Computed values

Within GGA-PBEsol, monoclinic In4B2AsP5 (Cm) is found to have an In2BAs3–In2BP3 mixing energy (Imm2 endmembers as reference) of -14.11 meV/atom.

Within GGA-PBEsol, triclinic In4B2As5P (P1) is found to have an In2BAs3–In2BP3 mixing energy (Imm2 endmembers as reference) of -5.241 meV/atom.